Computed values

Formula, Symmetry, Case, Theory, Remark, Result
O_i in a-InGaZnO4, -, "at a site where it rests at charge 0 as a peroxide ion, with O bonded to Ga at 2.04 Å, Zn at 2.16 Å, In at 2.27 Å, and O bonded to Ga at 2.06 Å, Ga at 2.15 Å, In at 2.42 Å", HISS, "a learned potential made the glass; not checked against measurements, and a related check on crystals missed; a single hole may be bound too weakly; one site in one model", trap depth Ec − Et (0/−1) 0.83 eV; trap depth Ec − Et (−1/−2) 1.79 eV; trap level Et − Ev (0/−1) 2.66 eV; trap level Et − Ev (−1/−2) 1.71 eV
amorphous InGaZnO_x (In/Ga/Zn molar ratio 3/1/1), -, "O atom (bonded to 3 In and 1 Zn; 3.45 Å from the defect) at an O vacancy holding one H (charge +1; as H on metal; the missing O was bonded to 2 In and 2 Zn; nearest metals Zn at 2.0 Å, In at 2.1 Å, In at 2.4 Å, Zn at 2.6 Å and Zn at 3.1 Å)", HSE06 on r2SCAN geometries, such values missed their lab check; a learned potential made the glass, nuclear quadrupole coupling constant C_Q of ¹⁷O 1.84 MHz
the reaction RhCl(CO)* → RhCl* + CO* on Rh(111) precovered with 7.9 O per nm², -, 1.01 nm² cell, rev-vdW-DF2, "the barrier may be too high, as the path starts above the reactants' lowest state; the layer rearranges into a higher form than its reference, and a lower one may exist; the search may have missed a lower arrangement of the layer", Rh-C bond length in the transition state (breaking bond) 2.63 Å; magnitude of the imaginary frequency at the transition state in the rigid-slab approximation 95 cm-1; net Bader charge of the adsorbate at the transition state -0.15 e; ZPE difference between transition state and initial state -0.02 eV
H-terminated Si(001)-(2×1) under +3.0% biaxial strain, -, "neutral Ga atom on Si's site, 2.51 nm² cell", r2SCAN+rVV10, this method missed its lab check, "ΔE(9→6), negative when favorable 0.00 eV; segregation energy from the ninth atomic layer to the top atomic layer, with that site's H gone to the gas as ½ H2 (negative if favourable) -0.14 eV"
amorphous InGaZnO_x (In/Ga/Zn molar ratio 1/2/1), -, "O atom (bonded to 2 Ga and 1 Zn; 2.94 Å from the defect) at an O vacancy holding one H (charge +1; as H on metal; the missing O was bonded to 3 Ga; nearest metals Ga at 1.7 Å, Ga at 2.7 Å, Zn at 3.2 Å, Ga at 3.3 Å and Zn at 3.5 Å)", LAK on r2SCAN geometries, such values missed their lab check; a learned potential made the glass, nuclear quadrupole coupling constant C_Q of ¹⁷O -4.83 MHz
a-SiO2 with a surface OH coverage of 4.1 per nm², -, "MoCl5 adsorbed on a full inhibitor layer of butyltrihydroxysilane (bound by Si(nBu)(OH)3 + H* → SiC4H11O2* + H2O; 2.8 per nm²), less one molecule per cell,, 1.45 nm² cell", rev-vdW-DF2//r2SCAN+rVV10, not checked against measurements; one patch of a glass that a learned potential made; the slab has a lower form, "adsorption energy for molecular (undissociated) adsorption, negative if favorable -1.21 eV"
rutile-phase TiO2 containing 2 Y in place of Ti and 2 Cl in place of O per 8 formula units, -, "lowest arrangement found, stress-free, space group Imma", DFT (LDA), not checked against measurements, calculated Eg 2.00 eV
"aqueous conversion of [Ca(C2H6O7P2)(H2O)5] (capped trigonal prismatic, singlet, ligand bound by 2 phosphoryl O, protonated at alcohol O and phosphoryl O ×2) to [Ca(C2H6O7P2)(H2O)4] (octahedral, singlet, ligand bound by 2 phosphoryl O, protonated at alcohol O and phosphoryl O ×2)", -, "balanced by liquid water; ligand, in any protonation state: 1-hydroxyethane-1,1-diphosphonate", LC-ωPBE-D3(BJ)/SMD//B3LYP-D4 with no outer waters, not checked against measurements, standard ΔG at 25 °C 11.5 kJ/mol
native-oxide model for ruthenium consisting of a disordered RuO2 layer on Ru(0001) with 3.8 OH per square nanometre, -, "reaction O-H* + TiCl4 → O-TiCl3* + HCl, 1.57 nm² cell", RPBE//r2SCAN+rVV10, r2SCAN+rVV10 missed its lab check on barriers; a structure isn't fully relaxed; its electronic state is in doubt; one patch of a glass that a learned potential made; other bonds change too, "transition-state level, with the zero of energy at the separated reactants 1.07 eV"
nitrogen vacancy in a TaN(001)/a-Al2O3/TaN(001) electrode stack, -, "in the electrode's outer plane at interface 1, at a site bonded to 1 Al + 5 Ta, 8.0×10¹³ per cm²", LAK, one site in one model; includes a wider rearrangement of the stack; another form of the defect shifts it differently; only its sign was checked against measurements, electron barrier shift (positive for an increase in effective work function) 0.03 eV
TiSi2, "Cmcm, no. 63", 0.2 at.% excess Ti, RPBE + dilute-defect thermodynamics, the same calculation in r2SCAN missed its lab check on diffusion in compounds; a lower path may exist, "sum of effective vacancy formation and migration energies for Ti vacancy diffusion along b at 300 °C 8.46 eV; effective activation energy for divacancy-mediated diffusion along the b axis at 300 °C (formation + migration) 5.38 eV; effective Arrhenius activation energy at 300 °C for interstitial diffusion of Ti along [010], defect formation included 6.31 eV"
free-standing (001) slab of polar orthorhombic (Pca21) Hf0.5Zr0.5O2 with 6 cation layers, -, "polar axis c, Hf and Zr in alternate planes, 1×2 cell, with 2 × (OH⁻ added on the positive face and H⁺ added on the negative face), doped with 2 Gd for Hf and 1 O vacancy per 53 Å² cell, dopants in the outermost cation layer at the polarization's positive face", one-shot HSE06 on r2SCAN+rVV10 orbitals and geometries, the same calculation in r2SCAN+rVV10 missed its lab check; includes a lasting rearrangement of the host; the doped film is only metastable with the dopants in the middle, seg. energy w.r.t. mid-slab (favorable if negative) -0.380 eV per Gd
amorphous Ga-Zn oxide (Ga:Zn = 5:1), -, "Ga atom (bonded to 5 O at 1.86 to 2.06 Å), defect-free, quenched sample 2", HSE06 on r2SCAN geometries, such values missed their lab check; a learned potential made the glass, NQCC C_Q for Ga-71 -17.8 MHz
the gas-phase reaction CrCp2 + NH3 → CrCp(NH2) + CpH, -, -, r2SCAN-D4//PBE0-D3(BJ), not checked against measurements; a ground state's spin is unsure; the products need a change of spin; the barrier from the reactants' complex may be much higher, single-step enthalpy of the transition state relative to separated reactants at 298 K 137.3 kJ/mol
In2O3 in the amorphous state, -, "O atom (bonded to 4 In; 2.73 Å from the defect) at an O vacancy holding two H (charge 0; as two H on metals; the missing O was bonded to 4 In; nearest metals In at 2.0 Å, In at 2.1 Å, In at 2.9 Å, In at 3.2 Å and In at 3.6 Å)", DFT-r2SCAN, not checked against measurements; a learned potential made the glass; the structure isn't a minimum in HSE06; with the core hole its sign may differ, "initial-state oxygen 1s core-electron binding energy minus its mean value in the film without defects 0.49 eV; O 1s binding energy shift in the initial-state approximation, relative to the same atom without the defect -0.02 eV"
CH2C(O)CHC(CH)O(a) → CH2C(O)CHC(C)O(a) + H(a) on the Ru(10-11) facet, -, -, RPBE//rev-vdW-DF2, -, energy barrier for the surface reaction from the adsorbed initial state 0.21 eV
gas-phase reaction InCl2(O2CH) → InHCl2 + CO2, -, -, ωB97M(2)//PBE0-D3(BJ), not checked against measurements, enthalpy of reaction at 298 K 70.9 kJ/mol
SiCl4 + H2O2 → SiCl3OOH + HCl (gas-phase protonolysis), -, -, transition-state theory with Eckart tunneling on CCSD(T)//ωB97X-D3(BJ), the same calculation in ωB97M-V missed its lab check on rates, "log10 k at 100 °C (high-pressure limit, k in cm³ molecule⁻¹ s⁻¹) -29.2; log10 k at 200 °C (high-pressure limit, k in cm³ molecule⁻¹ s⁻¹) -25.9; log10 k at 300 °C (high-pressure limit, k in cm³ molecule⁻¹ s⁻¹) -23.7; log10 k at 400 °C (high-pressure limit, k in cm³ molecule⁻¹ s⁻¹) -22.2"
gas-phase dissociative electron attachment e⁻ + Ge(NMe2)3 → Ge(NMe2)2⁻ + NMe2, -, -, r2SCAN-D4//ωB97X-D3(BJ), not checked against measurements, reaction threshold energy from thermochemistry at 0 K 0.86 eV
amorphous InGaZnO_x (In/Ga/Zn molar ratio 2/1/3), -, "O atom (bonded to 2 In and 1 Ga at 1.89 to 2.23 Å), defect-free, quenched sample 2", LAK on r2SCAN geometries, such values missed their lab check; a learned potential made the glass, nuclear quadrupole coupling constant C_Q of ¹⁷O 4.53 MHz
wurtzite GaN, P63mc, "P on N's site next to P on N's site, charge +2, atom: Ga with 2 N at 1.85 Å, 2 P at 2.26 Å and 1 Ga at 2.71 Å, 2.3 Å from the defect", HSE06 ΔSCF on r2SCAN geometries, "such values missed their lab check, which had only other elements", Ga 2p BE shift vs. pristine crystal 1.38 eV
"amorphous Si3N4 with 4.3 NH2 and 4.3 NH per nm², carrying the product of N-H* + RuCp2 → N-Ru(C5H5)* + CpH", -, "reaction Ru(C5H5)* + H2 → RuH(C5H5)* + H* (with that H on an atom that held the fragment), 1.16 nm² cell", r2SCAN+rVV10, not checked against measurements; its edge-sharing tetrahedra may be unusually reactive; one patch of a glass that a learned potential made; the slab has a lower form, "transition-state level, with the zero of energy at the separated reactants 0.59 eV; energy of the adsorbed products relative to the separated reactants -0.37 eV"
aqueous-phase reaction [Hf(OH)2(H2O)6]²⁺ + C6H6O2 → [Hf(C6H5O2)(OH)(H2O)5]²⁺ + 2 H2O, -, "ligand, in any protonation state: catecholate", r2SCAN-D4/SMD//B3LYP-D4 with 12 explicit outer waters, "not checked against measurements, and ωB97M-V/SMD's mean absolute error on binding constants is 1.8 log units", log K at 25 °C 3.2
NiSi, "Pnma, no. 62", "exchange of a host Si atom with a neighboring Si vacancy, 3.16 Å jump with fractional vector -0.5, 0, 0.33", RPBE, not checked against measurements, energy barrier Eb 1.41 eV
Ce-alloyed polar Pca2₁ HfO2 with Ce on 12.5% of cation sites, -, "(001) film at +2% biaxial strain, one quasi-random Hf28Ce4O64 cell", r2SCAN+rVV10, -, average Bader charge per Ce atom 2.42 e; average Bader charge per Hf atom 2.73 e; average Bader charge per O atom -1.35 e
an isolated pair of neutral O and Ga atoms, -, "lowest electronic state found, head-on collision, by centre-of-mass energy", scalar-relativistic CCSD(T), not checked against measurements, distance of closest approach at 1000 eV 0.3938 Å
bare RuAl(110), -, "O atom (in C6H15O3Si; bonded to C and Si, and to Al of the surface) of reacted Si(OEt)4 (split into C6H15O3Si (on Al and Ru) and C2H5O (on Al and Ru)), coverage 1.00 per nm²", PBEsol ΔSCF on r2SCAN+rVV10 geometries, "its lab check passed, but had no case like this; other products may be lower", O 1s XPS peak position on a Fermi-referenced binding-energy scale calibrated with one measured line 532.43 eV
free-standing (111) slab of monoclinic (P21/c) Hf0.5Zr0.5O2 with 5 cation layers, -, "Hf and Zr in alternate planes, at -3% biaxial strain, bare", one-shot HSE06 on r2SCAN+rVV10 orbitals and geometries, not checked against measurements, "surface energy (mean of both faces, relative to the equally strained crystal) 1.16 J/m²; relative energy (unstrained monoclinic P21/c bulk taken as zero) 411.6 meV per cation; energy of the bulk counterpart under the same strain above the strain-free bulk P21/c phase 76.8 meV per cation"
layered hexagonal (held flat) GaN with B on 16.7% of the cation sites, -, "clamped to the wurtzite phase's (0001) plane at -1% biaxial strain, one quasi-random Ga40B8N48 cell", r2SCAN+rVV10, -, average Bader charge per Ga atom 1.68 e; average Bader charge per B atom 2.28 e; average Bader charge per N atom -1.78 e
hexagonal wurtzite GaN(0001) slab between the Hf-terminated (111) surfaces of two HfN electrodes shorted together, -, "8 cation planes thick, rock-salt HfN strained to fit the film, single domain", r2SCAN+rVV10, "the same calculation in HSE06 missed its lab check; an interface reacted; a band edge is near the Fermi level in r2SCAN+rVV10, so carriers may spill into the film; in GaN, electron barriers came out too high and hole barriers too low", electron SBH at the interface on the tail side of the polarization vector 1.34 eV; conduction-band offset from the electrode Fermi level (P toward the interface) 0.09 eV; hole barrier Φh at the interface with negative bound polarization charge 1.00 eV; p-type Schottky barrier with polarisation pointing towards the interface 2.25 eV
an adlayer of SiH on Si-terminated HfSi(210) (axes b < c < a), -, 1.07 nm² cell, rev-vdW-DF2, lies above a mixture of thinner and denser layers in rev-vdW-DF2, Φ(θ = 5.6 nm⁻²) 4.79 eV; mean Bader charge per adsorbate at 5.6 per nm² -0.29 e
a-HfO2 with 6.7 F/nm², -, "ligand transfer F* + SiBr4 → Br* + SiFBr3, which hands Br to a top Hf atom (originally bonded to 5 F and 1 O), 1.19 nm² cell", rev-vdW-DF2//r2SCAN+rVV10, "not checked against measurements; one patch of a glass that a learned potential made; the surface is metastable, as it has a lower form", "binding energy of the reactant on the surface before reaction (negative if bound) -0.59 eV; ΔE (separated reactants → separated products) -0.20 eV; energy of the adsorbed products relative to the separated reactants, before desorption -0.65 eV; desorption energy of the product molecule 0.45 eV"